Computed values

[r²SCAN] SSeSi4Te2Zr4 in Imm2, No. 44: calculated VBM–CBM gap = 0.00 eV